| crystal | case | theory | remark | result |
|---|---|---|---|---|
| gas-phase reaction HfCpCl3 + Si(NH2)4 → Hf(NH2)Cl3 + Si(NH2)3(cyclo[CHCHCHCHCH]) | second reactant: a molecular model of an amino group; surface modeled: silicon nitride | r²SCAN-D4//ωB97X-D3(BJ) | not checked against measurements; another of the model's groups binds in the highest saddle, which may lie too low | transition-state enthalpy at 298 K (relative to the separated reactants, singlet path, step 1 of 2) 79.6 kJ/mol |
| vapor-phase conversion of Ni(CO)₃ into NiHI(CO)₃ via HI oxidative addition | - | CCSD(T)//ωB97X-D3(BJ) | the same calculation in ωB97M-V missed its lab check on activation energies; one step's saddle wasn't found in DFT; its basis overbinds saddles with such heavy atoms, so the barrier is probably too low | transition-state enthalpy at 298 K (relative to the separated reactants, singlet path, step 2 of 2) -5.9 kJ/mol |
| gas-phase ligand exchange Co(acac)2 + BH3 → CoH(acac) + BH2OC(CH3)(CHC(CH3)(O)) | acac: acetylacetonate | PW6B95-D3(BJ)//ωB97X-D3(BJ) | not checked against measurements | transition-state enthalpy at 298 K (relative to the separated reactants, quartet path, step 1 of 2) -86.1 kJ/mol |
| the gas-phase oxidative addition RhH(CO)3 + HI → RhH2I(CO)3 | - | PW6B95-D3(BJ)//ωB97X-D3(BJ) | the same calculation in ωB97M-V missed its lab check on activation energies; part of the path wasn't followed, so the barrier may be higher | transition-state enthalpy at 298 K (relative to the separated reactants, singlet path) -12.9 kJ/mol |
| exchange reaction WF₆(g) + Al(N(CH₃)₂)3(g) → W(N(CH₃)₂)F₅(g) + Al(N(CH₃)₂)2F(g) | - | ωB97M-V//ωB97X-D3(BJ) | not checked against measurements | transition-state enthalpy at 298 K (relative to the separated reactants, singlet path, step 1 of 2) 0.7 kJ/mol |
| metathesis reaction Rh(CH₂CHCH₂)(CO)₂ + BH₃ → RhH(CO)₂ + BH₂CH₂CHCH₂ in the gas phase | - | r²SCAN-D4//ωB97X-D3(BJ) | not checked against measurements | transition-state enthalpy at 298 K (relative to the separated reactants, singlet path, step 2 of 2) -30.5 kJ/mol |
| gas-phase reaction between HfF₄ and SiH₂ yielding the insertion product Hf(SiH₂F)F₃ | - | r²SCAN-D4//ωB97X-D3(BJ) | the same calculation in ωB97M-V missed its lab check on activation energies | transition-state enthalpy at 298 K (relative to the separated reactants, singlet path, step 2 of 2) -124.6 kJ/mol |
| the gas-phase addition WOCl4 + BH3 → WH(BH2O)Cl4 | - | PBE0-D3(BJ)//ωB97X-D3(BJ) | not checked against measurements | transition-state enthalpy at 298 K (relative to the separated reactants, singlet path, step 1 of 2) -5.0 kJ/mol |